{"formula": "Pd6InBi", "sg": "P4/mmm, tetragonal", "case": "(113) facet", "xc": "DFT-r2SCAN", "surface energy γ [J/m²]": 1.26}